DFT results

Fe2Rh3Pd [P4/mmm] by r²SCAN → number of electrons in occupied 3d states per Fe atom 6.4, occupied Fe 3d band centre relative to E_F -3.79 eV, number of electrons in occupied 4d states per Rh atom 8.3, occupied Rh 4d band centre relative to E_F -2.79 eV, number of electrons in occupied 4d states per Pd atom 9.3, occupied Pd 4d band centre relative to E_F -2.58 eV
C6H13InO3 [P1] by r2SCAN+rVV10 → number of electrons in occupied 2p states per C atom 3.0, DOS-weighted average of E − E_VBM over occupied C 2p states -4.49 eV, number of electrons in occupied 2p states per O atom 4.5, DOS-weighted average of E − E_VBM over occupied O 2p states -3.94 eV
C7H9FO2 [C2/c] by r2SCAN+rVV10 → number of electrons in occupied 2p states per F atom 5.2, DOS-weighted average of E − E_VBM over occupied F 2p states -5.04 eV
Nb2(PO4)3 [Pbcn] by r²SCAN → number of electrons in occupied 4d states per Nb atom 2.5, occupied Nb 4d band centre relative to E_F -6.78 eV, number of electrons in occupied 3p states per P atom 1.0, occupied P 3p band centre relative to E_F -8.74 eV, number of electrons in occupied 2p states per O atom 4.8, occupied O 2p band centre relative to E_F -6.36 eV
CsCl-type CoSi [Pm-3m] by r²SCAN → number of electrons in occupied 3d states per Co atom 8.0, occupied Co 3d band centre relative to E_F -3.46 eV, number of electrons in occupied 3p states per Si atom 2.9, occupied Si 3p band centre relative to E_F -6.49 eV
Y7Pd2Zn [P4/mbm] by r²SCAN → number of electrons in occupied 4d states per Y atom 2.1, occupied Y 4d band centre relative to E_F -1.31 eV, number of electrons in occupied 4d states per Pd atom 9.3, occupied Pd 4d band centre relative to E_F -3.60 eV, number of electrons in occupied 3d states per Zn atom 9.9, occupied Zn 3d band centre relative to E_F -7.04 eV
C10H8I2N2O2Pb [C2/c] by r2SCAN+rVV10 → number of electrons in occupied 2p states per N atom 2.2, DOS-weighted average of E − E_VBM over occupied N 2p states -6.95 eV, number of electrons in occupied 1s states per H atom 0.6, DOS-weighted average of E − E_VBM over occupied H 1s states -6.22 eV, number of electrons in occupied 6s states per Pb atom 1.9, DOS-weighted average of E − E_VBM over occupied Pb 6s states -6.28 eV
NdCrGe3 [P6_3/mmc] by r²SCAN → number of electrons in occupied 4p states per Ge atom 2.8, occupied Ge 4p band centre relative to E_F -3.65 eV